Calculated properties

[r2SCAN+rVV10] Hg2ZnS3 (Cmc21): formation energy = -0.45 eV atom⁻¹
[r2SCAN+rVV10] CuGaGeP3 (P1): formation energy = -0.21 eV atom⁻¹